Calculated properties

[r2SCAN+rVV10] ferroelectric orthorhombic HfO2(100) on top of SrO2(001): W_sep = 1.09 J/m^2, minimum interfacial distance = 2.41 Å, interface dipole barrier = 1.30 eV
[r2SCAN+rVV10] TaB2(10-11) on top of CuGaSe2(101) (remark: this method failed a lab check: work of separation): W_sep = 1.08 J/m^2